Compound	Space group	Theory	Computed energy gap [eV]
W3O4F10	P1	r²SCAN+D4	4.3